{"compound": "clean Si(001)-2×1 with rebonded SB steps", "system": "reaction H2O(g) → OH* + H* (dissociative adsorption) at the two atoms of the upper terrace's last dimer (bare Si and bare Si), 4.73 nm² cell", "method": "transition-state theory on r²SCAN+rVV10", "remark": "this method missed its lab check on barriers; the steps were kept buckled, though a level form with spins is lower in some methods", "lg(r/s⁻¹) per free surface site, gas → TS, 1 Torr, 800 °C": 4.6, "lg(r/s⁻¹) per free surface site, gas → TS, 1 Torr, 1000 °C": 4.3, "log10 of the rate constant in s⁻¹ from the adsorbed state at 400 °C": 9.9, "log10 of the rate constant in s⁻¹ from the adsorbed state at 600 °C": 10.6, "log10 of the rate constant in s⁻¹ from the adsorbed state at 800 °C": 11.0, "log10 of the rate constant in s⁻¹ from the adsorbed state at 1000 °C": 11.3}
{"compound": "(101)-oriented SiO2 in the alpha-cristobalite phase with 4.9 surface F atoms per nm²", "system": "etch step (*O)SiF3 + H(g) → *OH + SiF3(g) (H• breaking the last Si-O back bond, from the O side; once the site has reacted with 2 HF), cell area 1.63 nm²", "method": "transition-state theory on HSE06-D3(BJ)//r²SCAN+rVV10", "remark": "this method missed its lab check on barriers; a lower path may exist; semilocal DFT tends to lower or remove radicals' barriers", "common logarithm of the rate in s⁻¹ per empty site for crossing the barrier from the gas at 1 Torr and 25 °C": -23.1, "common logarithm of the rate in s⁻¹ per empty site for crossing the barrier from the gas at 1 Torr and 250 °C": -10.9, "common logarithm of the rate in s⁻¹ per empty site for crossing the barrier from the gas at 1 Torr and 600 °C": -4.5}
{"compound": "Ge(111), with one H on each top Ge atom", "system": "etch step (*Ge)3GeH + H2O(g) → (*Ge)3Ge(OH) + H2(g) (H2O replacing H), 1.25 nm² cell", "method": "transition-state theory on HSE06-D3(BJ)//r²SCAN+rVV10 with a CCSD(T) cluster correction", "remark": "r2SCAN+rVV10 missed its lab check on barriers", "common logarithm of the rate in s⁻¹ per empty site for crossing the barrier from the gas at 1 Torr and 25 °C": -29.5, "common logarithm of the rate in s⁻¹ per empty site for crossing the barrier from the gas at 1 Torr and 250 °C": -15.6, "common logarithm of the rate in s⁻¹ per empty site for crossing the barrier from the gas at 1 Torr and 600 °C": -8.1, "log10 of the rate constant in s⁻¹ for reaction from the adsorbed state at 25 °C": -22.9}
{"compound": "H-terminated Si(001)-(2×1) except at the reaction site", "system": "reaction AsH3(g) → AsH2* + H* (dissociative adsorption) at the two atoms of one dimer (bare Ge and bare Ge), 2.36 nm² supercell", "method": "transition-state theory on RPBE//r²SCAN+rVV10", "remark": "r2SCAN+rVV10 missed its lab check on barriers", "lg(r/s⁻¹) per free surface site, gas → TS, 1 Torr, 400 °C": -1.1, "lg(r/s⁻¹) per free surface site, gas → TS, 1 Torr, 600 °C": -0.2, "lg(r/s⁻¹) per free surface site, gas → TS, 1 Torr, 800 °C": 0.4, "lg(r/s⁻¹) per free surface site, gas → TS, 1 Torr, 1000 °C": 0.8}